First-principles data

PBE0@PBE predicts that a neutral Si-on-Sn antisite in SnSiO4 (Cmmm) (24-atom cell) has a computed widest gap near the Fermi level of 4.658 eV and a computed gap between filled and empty levels of 4.658 eV.